formula & symmetry & system & functional & mean distance to the closest neighbouring atom [angstrom] & shortest bond length from Se to its first coordination sphere [angstrom] & longest Se–neighbour distance in the first coordination sphere [angstrom] \\
\hline
Cd$_{2}$Mg$_{2}$SeTe$_{3}$ & P3m1 & +1.5% shear strain between [1-100] and [11-20] & r2SCAN & 2.745 & 2.660 & 2.689 \\